- Ge2HfN4 (R3m, no. 160): GGA-PBEsol (remark: without LO-TO splitting) highest Γ-point phonon frequency 867 cm⁻¹
- In3GaSe3S (R3m), +1.5% shear strain between [1-100] and [0001]: r²SCAN+D3(BJ) (remark: without LO-TO splitting) highest Γ-point phonon frequency 278 cm⁻¹